| Compound | Space group | Case | Functional | Remark | Surface energy γ [J/m2] |
|---|---|---|---|---|---|
| ZrPtAu | P-4m2 | (101) surface | r2SCAN | - | 1.7 |
| CoI2LuSbSc | R3m | (0001) surface plane, spin-unpolarized | r2SCAN+rVV10 | - | 0.1 |
| ZnBe3Te4 | P3m1 | (11-20) surface | r2SCAN+rVV10 | - | 0.4 |
| ordered Ba0.5Sr0.5Ni2V2O8 | I-4c2 | (110) surface plane | r2SCAN+U | - | 1.1 |
| Cs8(NO2)(N3)7 | Pc | (101) surface | r2SCAN | - | 0.2 |
| NbP | I41md | (107) surface | r2SCAN | - | 2.4 |
| GeN4P2 | Pna21 | (110) surface plane | r2SCAN+rVV10 | may be polar | 1.4 |
| Mg3Hf5O13 | R-3 | (40-41) surface | r2SCAN | - | 1.0 |
| BiInS3 | P21/m | (101) surface plane | r2SCAN+rVV10 | - | 0.4 |
| Bi3In4Pb | I4/mcm | (211) surface plane | r2SCAN+rVV10 | - | 0.5 |
| half-Heusler CoHfSb | - | (331) surface plane, spin-unpolarized | r2SCAN+rVV10 | may be polar | 2.3 |
| In6N4Ni13Pd5 | P4/mmm | (101) surface plane, spin-unpolarized | r2SCAN | - | 1.4 |